According to r2SCAN+rVV10, a single iron adatom on a bare RuAl(110) surface (no chemical reaction with the support) (remark: this method missed its lab check; the program warned about an electronic state; the slab's magnetism may be an artefact) has a binding energy against the free atom (positive if bound) of 4.16 eV.
At the r2SCAN on HSE06 geometries level, Hf on Al's site next to N on O's site in alpha-Al2O3 (space group R-3c) (charge -1, spin 1/2, about C1 symmetry, nucleus: Al with 6 O at 1.85 to 2.00 Å, 3.46 Å from the atom with the most spin) (remark: the isotropic part lacks core polarization) shows an isotropic ²⁷Al hyperfine coupling a of 18.3 MHz and an axial ²⁷Al hyperfine coupling b (A∥ = a + 2b) of 1.28 MHz.
At the DD-PBE0 on HSE06 geometries level, hafnium-site lutetium neighboring copper at an interstitial site (Lu_Hf–Cu_i) in m-hafnium(IV) oxide (charge +1, spin 1/2, about C1 symmetry, nucleus: Lu with 7 O at 2.14 to 2.32 Å, part of the defect, 2.99 Å from the atom with the most spin) (remark: the isotropic part lacks core polarization) shows an isotropic ¹⁷⁵Lu hyperfine coupling a of -8.04 MHz and an axial ¹⁷⁵Lu hyperfine coupling b (A∥ = a + 2b) of 0.29 MHz.
At the r2SCAN+rVV10 level, the etch step (*Ge)3GeH + I(g) → (*Ge)3Ge• + HI(g) (I• taking H) on H-terminated Ge(111) (one H per surface Ge atom) (simulation box with 1.25 nm² in-plane area) (remark: not checked against measurements; without the halogen atom's spin-orbit coupling) shows an adsorption energy before reaction (negative if bound) of -0.66 eV and a reaction energy (from the separated reactants to the separated products) of -0.25 eV.
According to r2SCAN on r2SCAN+rVV10 geometries, the reaction Si-C + HCl → Si-Cl + H-C of one molecule with one Si-C bond in amorphous silicon oxycarbide with 9% C and no H (modelled as Si42C10O64) (mean over 3 typical bonds) (remark: the same calculation in r2SCAN+rVV10 missed its lab check on reaction energies; the glass is a bond-switching model) has a reaction energy (from the free gas and the empty glass, negative if favourable) of 1.88 eV.
At the DFT (r2SCAN) level, V_O near the a-SiO2/β-Ga2O3(-201) interface (5.1 Å into the amorphous SiO2 from interface 1, total charge +1, reaction: Si-H-Si → Si-Si + H on a nearby anion) (remark: one path at one site in one model; the products have a lower arrangement; only H's modes are counted; not checked against measurements) shows a zero-point correction to the forward barrier (with hydrogen) of -0.081 eV, a zero-point correction to the forward barrier (with deuterium) of -0.058 eV, a zero-point correction to the reverse barrier (with hydrogen) of -0.168 eV, a zero-point correction to the reverse barrier (with deuterium) of -0.119 eV, a zero-point correction to the reaction energy (with hydrogen) of 0.087 eV and a zero-point correction to the reaction energy (with deuterium) of 0.061 eV.
According to RPBE, Zr at the coincidence interface of Al(111) with Ti-terminated TiN(111) (one solute atom per 0.90 nm², matched at 13:12 surface cells, rotated by 16.1°, TiN strained by -1.7% and -1.7%) (remark: not checked against measurements; an idealized interface, with no sites tried inside the TiN; may depend on the cell's size) has a segregation energy from a substitutional site in bulk Al (negative if bound) (most stable site) of -0.34 eV.
At the DFT (PBEsol) level, the step edge parallel to [010] between (100) terraces of cobalt metal (Co) (space group Fm-3m) (non-reconstructed (501) vicinal slab, 1 ML step height, 8.7 Å terrace width) (remark: the same calculation in r2SCAN+rVV10 missed its lab check) shows a step formation energy per period of 409 meV and a step formation energy per length of 118.0 meV/Å.
At the r2SCAN+rVV10 with HSE06 band edges level, Pd on Al's site in Al4Sb3As (space group P-43m) (an ordered alloy, in the growth that favours it most, with chemical potentials relative to the elements of -1.36 eV for Pd and -0.48 eV for Al) (remark: the defect may not keep this charge in a larger cell; not checked against measurements) shows a formation energy with Fermi level at valence band top (charge +2) of 2.80 eV and a formation energy with Fermi level at valence band top (charge -3) of 6.55 eV.
At the LC-ωPBE-D3(BJ)/SMD//B3LYP-D4 level, the aqueous cleavage of the Si-O bond of SiF3-OSi(OH)3 (a cluster model of SiO2) by water (helped by acetic acid) (3 further explicit waters, etchant at 1 mol/L, associative path) (remark: this method missed its lab check; a lower path may exist) shows a Gibbs energy barrier at 25 °C (largest rise from the reactants or any minimum reached first) of 34.8 kJ/mol and a log10 of the Eyring rate per bond in s⁻¹ (25 °C, 1 mol/L of etchant) of 6.7.
According to LAK on r2SCAN geometries, an O atom (bonded to 3 Ga; to 2 Ga without the defect; 3.09 Å from the defect) at an O vacancy with one H 2.0 Å away (charge -1; as H on metal; the missing O was bonded to 3 Ga; the metals nearest to the vacant site are Ga at 1.2 Å, Ga at 1.5 Å, Ga at 2.9 Å, Ga at 3.3 Å and Ga at 3.5 Å) in a-GaZnO (Ga:Zn = 5:1) (remark: such values missed their lab check; a learned potential made the glass; metals trap two of the electrons; includes a lasting rearrangement of the glass) has a quadrupole coupling C_Q of ¹⁷O of 5.80 MHz.
At the r2SCAN molecular dynamics level, one impact of a neutral 5 eV Cl atom on dimerized Si(100) (2×1) with a single F chemisorbed on every dimer atom (normal incidence, aimed 0.1 Å from the highest Si atom, on a line passing 0.59 Å from an F 1.5 Å above the top and 0.10 Å from an Si at the top, slab at 0 K) (remark: one trajectory, not a mean) shows a kinetic energy of the atoms that stay (at the run's end, after 390 fs) of 3.08 eV, a gain in potential energy (at the run's end, after 390 fs) of 0.99 eV and an energy carried off by the damping that stands for the surrounding solid (at the run's end, after 390 fs) of 1.02 eV.
According to r2SCAN+rVV10, rocksalt-structured AlN with 12.5% of its cation sites taken by Be and 12.5% by Zr (zero external stress, random alloy modelled by one Al36Be6Zr6N48 SQS) (remark: this method missed its lab check) has an energy relative to the wurtzite phase of 247.3 meV per formula unit.
At the DFT (r2SCAN) level, amorphous ZrB2 with one added Bi atom (starting positions at the largest voids, after relaxation, mean over sites) (remark: not checked against measurements; a learned potential made the glass) shows a solution energy (against bulk Bi) of 3.10 eV.
At the r2SCAN+rVV10 on r2SCAN geometries level, amorphous MgSiO3 with one added La atom (+3 charge state, average over supercells) (remark: not checked against measurements; a learned potential made the glass; a lower path may be missing) shows a barrier to migrate 10 Å from its lowest site of 3.84 eV.
At the DFT (r2SCAN) level, tantalum trialuminide (TaAl3) (space group I4/mmm) (D0_22, constant P = 8 GPa, tension ∥ [100], other stress components relaxed, stress and strain relative to the hydrostatically compressed cell) shows a true tensile stress (at 1% tensile strain) of 2.52 GPa, a true tensile stress (at 2.5% tensile strain) of 6.27 GPa, a true tensile stress (at 5% tensile strain) of 12.3 GPa, a true tensile stress (at 7.5% tensile strain) of 17.7 GPa, a true tensile stress (at 10% tensile strain) of 22.2 GPa and a true tensile stress (at 12.5% tensile strain) of 25.7 GPa.